{"compound": "am-InGaZnO4", "system": "Zn atom (bonded to 5 O at 1.96 to 2.38 Å), quenched structure 6, no defects", "method": "r²SCAN with semicore states", "remark": "such values missed their lab check; a learned potential made the glass", "⁶⁷Zn quadrupole coupling constant (C_Q) [MHz]": -19.3}